DFT results

K2MnSe2 (Ibam), (010) surface; r²SCAN; ionization energy 3.59 eV
cyclododecasulfur (sulfur), (101) slab; r²SCAN+rVV10; ionization energy 6.16 eV
La3AlS6(110) (Cmc21, No. 36); r²SCAN+rVV10; ionization energy 5.15 eV
B1 strontium oxide(100); r²SCAN+rVV10; ionization energy 3.78 eV